Simulation summary

Within r²SCAN+rVV10, wurtzite ZnO co-doped with Li (4.17% of cation sites) and Y (4.17% of cation sites) (fully relaxed, single Zn$_{44}$Li$_2$Y$_2$O$_{48}$ SQS) is found to have a mean Z* of Zn normal to the c axis of 2.07 e, a mean Z*$_{33}$ of Zn (3 ∥ c) of 2.12 e, a mean Z* of Li normal to the c axis of 1.04 e, a mean Z*$_{33}$ of Li (3 ∥ c) of 1.07 e, a mean Z* of Y normal to the c axis of 3.37 e and a mean Z*$_{33}$ of Y (3 ∥ c) of 3.57 e.
Within r²SCAN+rVV10, Ge-doped wurtzite ZnO with Ge on 4.17% of cation sites and charge-compensating vacancies on 4.17% of cation sites (fully relaxed, single Zn$_{44}$Ge$_2$O$_{48}$ SQS) is found to have a mean Z* of Zn normal to the c axis of 2.08 e, a mean Z*$_{33}$ of Zn (3 ∥ c) of 2.13 e, a mean Z* of Ge normal to the c axis of 3.18 e, a mean Z*$_{33}$ of Ge (3 ∥ c) of 3.31 e, a mean Z* of O normal to the c axis of -2.04 e and a mean Z*$_{33}$ of O (3 ∥ c) of -2.09 e.
Within r²SCAN+rVV10, Al-doped wurtzite ZnO with Al on 12.5% of cation sites and charge-compensating vacancies on 6.25% of cation sites (fully relaxed, single Zn$_{39}$Al$_6$O$_{48}$ SQS) is found to have a mean Z* of Zn normal to the c axis of 2.05 e, a mean Z*$_{33}$ of Zn (3 ∥ c) of 2.09 e, a mean Z* of Al normal to the c axis of 2.65 e, a mean Z*$_{33}$ of Al (3 ∥ c) of 2.78 e, a mean Z* of O normal to the c axis of -2.00 e and a mean Z*$_{33}$ of O (3 ∥ c) of -2.05 e.
Within r²SCAN+rVV10, Sc-doped wurtzite ZnO with Sc on 4.17% of cation sites and charge-compensating vacancies on 2.08% of cation sites (fully relaxed, single Zn$_{45}$Sc$_2$O$_{48}$ SQS) is found to have a mean Z* of Zn normal to the c axis of 2.08 e, a mean Z*$_{33}$ of Zn (3 ∥ c) of 2.12 e, a mean Z* of Sc normal to the c axis of 3.26 e, a mean Z*$_{33}$ of Sc (3 ∥ c) of 3.49 e, a mean Z* of O normal to the c axis of -2.09 e and a mean Z*$_{33}$ of O (3 ∥ c) of -2.13 e.
wurtzite ZnO co-doped with Na (4.17% of cation sites) and In (4.17% of cation sites) (fully relaxed, single Zn$_{44}$Na$_2$In$_2$O$_{48}$ SQS) was studied in r²SCAN+rVV10, where its mean Z* of Zn normal to the c axis equals 2.09 e, its mean Z*$_{33}$ of Zn (3 ∥ c) equals 2.13 e, its mean Z* of Na normal to the c axis equals 1.01 e, its mean Z*$_{33}$ of Na (3 ∥ c) equals 1.05 e, its mean Z* of In normal to the c axis equals 2.90 e and its mean Z*$_{33}$ of In (3 ∥ c) equals 3.01 e.
polar orthorhombic (Pca21) Hf$_{0.5}$Zr$_{0.5}$O$_2$ with Zn on 9.38% of the cation sites and compensating vacancies on 4.69% of the O sites (fully relaxed, single Zr$_{15}$Hf$_{14}$Zn$_3$O$_{61}$ SQS) was studied in r²SCAN+rVV10, where its average Z*$_{Born}$(Zn) equals 2.45 e, its average Z*$_{Born}$(Hf) equals 5.14 e, its average Z*$_{Born}$(Zr) equals 5.29 e and its average Z*$_{Born}$(O) equals -2.60 e.
Within r²SCAN+rVV10, wurtzite ZnO co-doped with Li (25% of cation sites) and Sc (25% of cation sites) (fully relaxed, single Zn$_{24}$Li$_{12}$Sc$_{12}$O$_{48}$ SQS) is found to have a mean Z* of Zn normal to the c axis of 2.02 e, a mean Z*$_{33}$ of Zn (3 ∥ c) of 2.18 e, a mean Z* of Li normal to the c axis of 1.03 e, a mean Z*$_{33}$ of Li (3 ∥ c) of 1.07 e, a mean Z* of Sc normal to the c axis of 3.19 e and a mean Z*$_{33}$ of Sc (3 ∥ c) of 3.60 e.
wurtzite ZnO alloyed with Mg at 33.3% of the cation sites ((0001) film, ε$_{xx}$ = ε$_{yy}$ = -3%, single SQS cell (Zn$_{32}$Mg$_{16}$O$_{48}$)) was studied in r²SCAN+rVV10, where its mean Z* of Zn normal to the c axis equals 1.97 e, its mean Z*$_{33}$ of Zn (3 ∥ c) equals 2.09 e, its mean Z* of Mg normal to the c axis equals 1.89 e, its mean Z*$_{33}$ of Mg (3 ∥ c) equals 1.94 e, its mean Z* of O normal to the c axis equals -1.94 e and its mean Z*$_{33}$ of O (3 ∥ c) equals -2.04 e.
wurtzite ZnO alloyed with Ca at 8.33% of the cation sites ((0001) film, ε$_{xx}$ = ε$_{yy}$ = +3%, single SQS cell (Zn$_{44}$Ca$_4$O$_{48}$)) was studied in r²SCAN+rVV10, where its mean Z* of Zn normal to the c axis equals 2.11 e, its mean Z*$_{33}$ of Zn (3 ∥ c) equals 2.11 e, its mean Z* of Ca normal to the c axis equals 2.23 e, its mean Z*$_{33}$ of Ca (3 ∥ c) equals 2.42 e, its mean Z* of O normal to the c axis equals -2.12 e and its mean Z*$_{33}$ of O (3 ∥ c) equals -2.13 e.
Within r²SCAN+rVV10, zinc-doped Hf$_{0.5}$Zr$_{0.5}$O$_2$, monoclinic P21/c polymorph, 3.12% cation-site substitution, 1.56% of O sites vacant as compensation (epitaxially strained to the (001) plane of the polar phase at -2% biaxial strain, in its own lowest-energy orientation, single Zr$_{16}$Hf$_{15}$ZnO$_{63}$ SQS) is found to have an average Z*$_{Born}$(Zn) of 2.44 e, an average Z*$_{Born}$(Hf) of 5.17 e, an average Z*$_{Born}$(Zr) of 5.24 e and an average Z*$_{Born}$(O) of -2.60 e.
wurtzite ZnO co-doped with Li (25% of cation sites) and Ga (25% of cation sites) (fully relaxed, single Zn$_{24}$Li$_{12}$Ga$_{12}$O$_{48}$ SQS) was studied in r²SCAN+rVV10, where its mean Z* of Zn normal to the c axis equals 2.02 e, its mean Z*$_{33}$ of Zn (3 ∥ c) equals 2.08 e, its mean Z* of Li normal to the c axis equals 1.03 e, its mean Z*$_{33}$ of Li (3 ∥ c) equals 1.05 e, its mean Z* of Ga normal to the c axis equals 2.72 e and its mean Z*$_{33}$ of Ga (3 ∥ c) equals 2.81 e.